crystal; symmetry; theory; result
MgCdZn3SSe4; Cm, no. 8; PBEsol; static dielectric constant ε0 10
RbAcSeTe; R3m, no. 160; PET-OMat-S (machine-learned potential); bulk modulus B 25 GPa